Calculated properties

MgSnN2 (space group Cm) by r2SCAN meta-GGA (remark: without LO-TO splitting) → maximum zone-center phonon frequency (no LO-TO splitting) 675 cm⁻¹
Zr2Cu2GeSiAs2 (space group P-4m2) by r2SCAN meta-GGA → room-temperature resistivity 17.7 μΩ·cm
ZnLuGaSe2STe (space group P1) by HSE06 hybrid DFT → frequency of the lowest Γ-point optical mode (negative values denote imaginary frequencies) 45.70 cm⁻¹
LiRbKAs (lithium rubidium potassium arsenide) (space group F-43m) by PET-MAD-S 1.6 (machine-learned potential) → E_form -0.19 eV per atom
Cs2PbZn2Se4 (cesium lead zinc selenide) (space group C2/m), fixed Cs2PbZn2S4 cell by r2SCAN meta-GGA → static dielectric constant ε0 13.7
SbAlSe3 (space group R3m) by AFQMC → cohesive energy Ec 3.444 eV per atom
HfZrO4 (space group P-4m2) by r2SCAN meta-GGA (remark: doubtful: two programs disagree under PBEsol) → average lattice thermal conductivity at 300 K 3.774 W m-1 K-1, κph(300 K) perpendicular to the c axis 4.105 W m-1 K-1, average κL at 300 K (isotopically pure) 3.779 W m-1 K-1
Ba2InO3Br (space group P4/nmm), biaxial ε∥ = -2%, (001) plane by evGW@r2SCAN → calculated VBM–CBM gap 3.76 eV
Ag2BC2 (space group I4/mmm), fixed Mg2BC2 cell by HSE06 hybrid DFT (remark: without LO-TO splitting) → maximum zone-center phonon frequency (no LO-TO splitting) 1603 cm⁻¹
CdInAlSe3Te (space group P1) by r2SCAN+rVV10+SOC (remark: doubtful: it includes the strain energy of another functional's geometry) → E_form -0.74 eV per atom
Hf2CN (space group I41/amd) by DFT (PBEsol) → N(E) within ~0.2 eV of EF 0.216 states/eV per atom
PdPtNi8 (space group P4/m) by r2SCAN+rVV10 (remark: doubtful: it includes the strain energy of another functional's geometry) → E_form -0.02 eV per atom
Cr2Ta2C3 (chromium tantalum carbide) (space group C2/m), biaxial ε∥ = +2%, (010) plane by r2SCAN meta-GGA → calculated VBM–CBM gap 0.00 eV
intermetallic NiBi2 (space group C2/m) by HSE06 hybrid DFT (remark: without LO-TO splitting) → maximum zone-center phonon frequency (no LO-TO splitting) 207 cm⁻¹
intermetallic Sr2GaAl (space group R3m) by optB88-vdW → E_form -0.37 eV per atom
Ca2AgO6I (space group R3), +1.5% axial strain in the [1-100] direction by DFT (PBEsol) → static dielectric constant ε0 9.3
KInCl3 (potassium indium chloride) (space group R3) by MS0 → E_form -1.51 eV per atom
LaPdAsF (space group P4/nmm) by r2SCAN+SOC → N(E) within ~0.2 eV of EF 0.898 states/eV per atom
BeCd4S5 (beryllium cadmium sulfide) (space group I-4) by DFT (PBEsol) → static dielectric constant ε0 9.7
SrTa2O6 (strontium tantalum oxide) (space group P4/mmm) by MACE-MPA-0 (machine-learned potential) (remark: without LO-TO splitting) → maximum zone-center phonon frequency (no LO-TO splitting) 905 cm⁻¹
La2InFeO6 (lanthanum indium iron oxide) (space group R-3) by DFT (PBEsol) (remark: not the ground state) → elastic constant C11 -5.05 GPa, elastic constant C12 404.7 GPa, elastic constant C13 95.44 GPa, elastic constant C33 227.0 GPa, elastic constant C44 -626.0 GPa, maximum spin magnetic moment on a single atom 3.880 μB
SrTl2Sb2 (strontium thallium antimonide) (space group R-3m) by HSE06 hybrid DFT (remark: doubtful: it includes the strain energy of another functional's geometry) → E_form -0.39 eV per atom
CuGa3Sb2Te2 (space group P-4m2) by PET-OMAD-S (machine-learned potential) → E_form -0.17 eV per atom
InGa2Bi3 (space group I-4m2) by DFT (PBEsol) (remark: metallic, and in good metals electrons carry most of the heat; the lattice part leaves out scattering by electrons, so may be too high) → frequency of the lowest Γ-point optical mode (negative values denote imaginary frequencies) 25.34 cm⁻¹, average lattice thermal conductivity at 300 K 4.242 W m-1 K-1, lattice thermal conductivity κL along c at 300 K 3.989 W m-1 K-1, average κL at 300 K (isotopically pure) 4.252 W m-1 K-1